Simulation summary

Calculations on Pmmn TaNi3(001) on P63/mmc BN(0001) with r2SCAN+rVV10 yield a shortest interatomic distance across the interface of 2.11 Å and an interface dipole of 1.23 eV.

Calculations on the BaF$_{2}$(111)–Ni(001) interface with r2SCAN+rVV10 with HSE06 band edges yield a Schottky barrier Φ$_{n}$ of 3.38 eV.

With HSE06 with spin–orbit coupling, we obtain for In0.0625Al0.625Ga0.3125N/GaN on GaN(0001) a conduction band offset ΔE$_{c}$ (positive if lower in In$_{0.0625}$Al$_{0.625}$Ga$_{0.3125}$N) of -0.521 eV, a theoretical E$_{g}$(In$_{0.0625}$Al$_{0.625}$Ga$_{0.3125}$N) of 4.174 eV and a theoretical E$_{g}$(GaN) of 3.223 eV.

With r2SCAN+rVV10, we obtain for an YB$_{4}$(001)/CoSi(100) junction a work of separation of 3.02 J/m^2, a shortest interatomic distance across the interface of 2.51 Å and a junction contact potential of -1.19 eV.